DFT results

Co$_4$PtNi [P6/mmm]; DFT (LDA); net magnetization: 1.29 Bohr magnetons per atom
Cr$_2$Co$_2$SiGe [P$\bar{6}$m2], 1 + 1 superlattice; DFT-PBEsol; formation enthalpy: -0.24 eV/atom
CoNiIr4Si4 [P-3m1], 2 + 2 superlattice; AM05; calculated energy band gap: 0.00 eV
Pb$_2$Bi$_2$S$_5$, two-dimensional structure, two layers, turned 180°, S over S; TASK; E$_{vac}$ − E$_{VBM}$: 6.37 eV
NaLaNiCuAs2 [P3m1], 1 + 1 superlattice; OFR2; electronic DOS in a window of about ±0.4 eV centered on the Fermi energy: 0.548 states/eV per atom
ordered GeSe$_{0.5}$Te$_{0.5}$ [Pm]; DFT-PBEsol; calculated energy band gap: 0.00 eV
CoPdSi$_2$ [P2$_1$/m], 1 + 1 superlattice; hybrid DFT (HSE06); electronic DOS in a window of about ±0.4 eV centered on the Fermi energy: 0.154 states/eV per atom
WFe$_3$ [Cmcm]; EAM (force field); Θ$_D$ (elastic): 411.6 K
ordered InSe$_{0.5}$S$_{0.5}$, two-dimensional structure; rev-vdW-DF2; calculated energy band gap: 1.58 eV
Cr$_2$Ir$_2$CoNi [Pm], 1 + 1 superlattice; MACE-MPA-0 (machine-learned potential); Θ$_D$ (elastic): 435.4 K
rock-salt HgS [Fm-3m]; DFT (r2SCAN); D$_{calc}$: 9.129 g/cc; average nearest-neighbour interatomic distance: 2.766 Å; cell length a: 5.532 Å; average distance from Hg to its 6 nearest neighbors: 2.766 Å; vs experimental value: HgS (phase not stated): density 8.124 g/cm³ (specific gravity relative to water)
Sc$_6$BC [P2/c], 2 + 2 superlattice; PET-OMat-S (machine-learned potential); modulus of rigidity (Hill average): 22.44 GPa; Hill Young's modulus E$_H$: 59.47 GPa; Voigt-Reuss-Hill Poisson ratio ν$_{VRH}$: 0.325; polycrystalline longitudinal sound velocity: 5.423 km/s; polycrystalline shear wave velocity: 2.760 km/s; Θ$_D$ (elastic): 335.8 K
Zr$_6$FeSe$_2$ [P$\bar{6}$2m]; PBEsol+DMFT; calculated energy band gap: 0.00 eV
SnPbO2 [P21/m], 2 + 2 superlattice; HSE12s; calculated energy band gap: 0.96 eV
Sc2Ni8ZnAu [P-4m2], 1 + 1 superlattice; DFT (r2SCAN); formation enthalpy: -0.39 eV/atom
gallium(II) selenide, two-dimensional structure, two layers, turned 180°, Se over a deeper Se; r2SCAN+D3(BJ); electron affinity: 3.76 eV
Ti$_3$Au [P4/mmm]; SCAN (remark: doubtful: it includes the strain energy of another functional's geometry); formation enthalpy: -0.35 eV/atom
ZrNbGa [P4/nmm]; DFT (LDA) (remark: doubtful: it includes the strain energy of another functional's geometry); formation enthalpy: -0.46 eV/atom
AgCuCdSnSe2S2 [C2], 1 + 1 superlattice; DFT-PBEsol; optical reflectance for 589 nm light: 22.58 %; refractive index at 589 nm: 2.580; k (589 nm): 0.716; refractive index at 193 nm: 1.896; k (193 nm): 1.928
Mg$_2$Ag$_2$AsP [P4/nmm], 2 + 2 superlattice; PET-OMAD-S (machine-learned potential); average volume per atom: 17.9 Å3/atom
K$_2$Al$_2$SeS$_3$ [Cm]; PET-OMAD-S+D3(BJ) (machine-learned potential); modulus of rigidity (Hill average): 38.81 GPa; Hill Young's modulus E$_H$: 95.44 GPa; largest normal-mode wavenumber at the simulation cell's Brillouin-zone center: 431.9 cm^-1; Voigt-Reuss-Hill Poisson ratio ν$_{VRH}$: 0.230; polycrystalline longitudinal sound velocity: 5.897 km/s; polycrystalline shear wave velocity: 3.494 km/s
Zr$_4$CoRh [P4/nmm], 2 + 2 superlattice; DFT (r2SCAN); formation enthalpy: -0.40 eV/atom
Zr$_2$Ti$_2$Mn$_3$Rh [P4mm], 2 + 2 superlattice; PET-OMat-S (machine-learned potential) (remark: doubtful: it relaxed to a cell whose proportions differ from the given one's by over 8%); formation enthalpy: -0.34 eV/atom
V2Ru4ZnSi [P4/mmm], 1 + 1 superlattice; DFT-PBEsol; average volume per atom: 12.8 Å3/atom